GGA-PBE predicts that the (10-10) surface of MoTiN2 [P-3m1, trigonal] (t_film = 9.9 Å) has a γ_surf of 1.86 J m-2. GGA-PBEsol gives the (11-20) surface of ScAuGe [P63mc] (6.5 Å film) (remark: doubtful: the cells may differ in a second way, such as a distortion that only some of them made, so their differences needn't come from the stated change) a γ_surf of 1.52 J m-2. GGA-PBEsol predicts that the (11-20) surface of MgZn3O4 [P3m1] (4.9 Å film) has a γ_surf of 1.17 J m-2. r²SCAN predicts that the (110) surface of HgCdTe2 [Pmc2_1, orthorhombic] (t_film = 4.0 Å) has a γ_surf of 0.17 J m-2. LDA gives the (110) surface of Pt2Mo-type Ni2Mo (t_film = 10.5 Å) (remark: doubtful: it includes the strain energy of another functional's geometry) a γ_surf of 2.76 J m-2. LDA gives the (100) surface of WGeSi [I4mm, tetragonal] (t_film = 9.9 Å) (remark: doubtful: it includes the strain energy of another functional's geometry) a γ_surf of 2.64 J m-2. r²SCAN gives the (10-10) surface of C14 Os2Zr (t_film = 9.0 Å) a γ_surf of 2.89 J m-2. GGA-PBEsol gives the (100) surface of MnCdS2 [Pmn2_1, orthorhombic] (t_film = 8.2 Å) (remark: doubtful: it includes the strain energy of another functional's geometry) a γ_surf of 0.51 J m-2. revTPSS gives the (001) surface of ZnSn2O5 [Cmcm] (10.3 Å film) (remark: doubtful: it includes the strain energy of another functional's geometry) a γ_surf of 1.68 J m-2. GGA-PBE predicts that the (110) surface of Al3NiPtCo [C2/m, monoclinic] (t_film = 4.9 Å) has a γ_surf of 1.61 J m-2. GGA-PBE gives the (100) surface of PtPdSi2 [Pmn21] (5.3 Å film) a γ_surf of 1.34 J m-2. GGA-PBE predicts that the (100) surface of GeSiO4 [Cmmm, orthorhombic] (t_film = 9.2 Å) has a γ_surf of 1.08 J m-2. WC predicts that the (010) surface of pentalithium aluminate (Li5AlO4) [Pmmn, orthorhombic] (t_film = 9.6 Å) (remark: doubtful: it includes the strain energy of another functional's geometry) has a γ_surf of 1.04 J m-2. GGA-PBE gives the (11-20) surface of ZnHgSe2 [P3m1, trigonal] (t_film = 8.3 Å) (remark: doubtful: it includes the strain energy of another functional's geometry) a γ_surf of 0.16 J m-2. r²SCAN gives the (10-10) surface of NiRu [R-3m, rhombohedral] (t_film = 5.3 Å) (remark: doubtful: it includes the strain energy of another functional's geometry) a γ_surf of 2.74 J m-2. PET-OMAD-S (machine-learned potential) gives the (001) surface of MgAl4 [C2/m] (18.7 Å film) a γ_surf of 1.16 J m-2. PET-OMAD-S (machine-learned potential) predicts that the (10-10) surface of zirconium nitride (ZrN) [P6_3/mmc, hexagonal] (t_film = 5.5 Å) has a γ_surf of 2.05 J m-2. GGA-PBE predicts that the (110) surface of NiPtSi2 [P4mm, tetragonal] (t_film = 6.9 Å) has a γ_surf of 0.82 J m-2. r²SCAN gives the (010) surface of MoW4 [Fmmm, orthorhombic] (t_film = 9.0 Å) (remark: doubtful: it includes the strain energy of another functional's geometry) a γ_surf of 3.46 J m-2. GGA-PBE predicts that the (110) surface of niobium phosphide (NbP) [I4_1md, tetragonal] (t_film = 4.7 Å) (remark: doubtful: it includes the strain energy of another functional's geometry) has a γ_surf of 1.96 J m-2. GGA-PBE gives the (11-20) surface of RuZrN2 [R-3m, rhombohedral] (t_film = 10.0 Å) a γ_surf of 2.68 J m-2. RPBE gives the (101) surface of Pb2Rh [I4/mcm, tetragonal] (t_film = 6.6 Å) (remark: doubtful: it includes the strain energy of another functional's geometry) a γ_surf of 0.40 J m-2. PBE+D3(BJ) gives the (110) surface of tiemannite (mercury selenide) (t_film = 8.9 Å) (remark: doubtful: it includes the strain energy of another functional's geometry) a γ_surf of 0.30 J m-2. SevenNet-l3i5 (machine-learned potential) predicts that the (100) surface of CoTiSi [Pnma, orthorhombic] (t_film = 9.2 Å) has a γ_surf of 2.24 J m-2. GGA-PBE gives the (110) surface of Al2CuNi [P4/mmm, tetragonal] (t_film = 8.3 Å) a γ_surf of 1.27 J m-2. GGA-PBEsol gives the (110) surface of Al2NiPt [P4/mmm, tetragonal] (t_film = 8.4 Å) a γ_surf of 1.46 J m-2. GGA-PBEsol predicts that the (110) surface of Pb2TeS [P4/mmm] (9.4 Å film) has a γ_surf of 0.23 J m-2. SevenNet-0 (machine-learned potential) predicts that the (001) surface of MgSiO3 [C2/m] (5.5 Å film) has a γ_surf of 1.19 J m-2. PBE+D4 gives the (0001) surface of alpha-quartz SiO2 [P3221] (9.1 Å film) (remark: doubtful: it includes the strain energy of another functional's geometry) a γ_surf of 2.31 J m-2. Experimentally, SiO2 (quartz, P3121) has a mean surface energy of 0.78 J/m² (powder). PET-OMAD-S (machine-learned potential) predicts that the (11-20) surface of Si2CGe [P3m1, trigonal] (t_film = 6.9 Å) has a γ_surf of 0.56 J m-2. r²SCAN predicts that the (110) surface of CdAg2Li [Fm-3m, cubic] (t_film = 9.1 Å) (remark: doubtful: it includes the strain energy of another functional's geometry) has a γ_surf of 0.80 J m-2. EAM (force field) gives the (11-20) surface of CoAg [P-6m2] (5.4 Å film) a γ_surf of 1.31 J m-2.